Computed values

| formula | space group | functional | ρ_calc [g/cc] | ⟨d_NN⟩ [Å] | a [Å] | c [Å] | mean bond length between the Ca site and its 4 nearest neighbours [Å] |
|---|---|---|---|---|---|---|---|
| Ca2 Cd1 H6 | I4/mmm | r²SCAN | 3.217 | 2.079 | 3.954 | 13.11 | 2.279 |